Computed values

ordered Mg₀.₅Hg₀.₅S (space group R-3m)
functional: DD-RSH-CAM
theoretical band gap: 2.9 eV

Ag₃Al₃Ti₂ (space group Pm)
functional: LDA
remark: doubtful: it includes the strain energy of another functional's geometry
energy of formation: -0.2 eV/atom

SrZnO₂ (strontium zinc oxide) (space group P3₁21)
functional: vdW-DF-cx
mean electron mass: 0.35 m_e

Cs2SnBr2Cl2I2 (space group Fmmm)
functional: revM11
theoretical band gap: 6.4 eV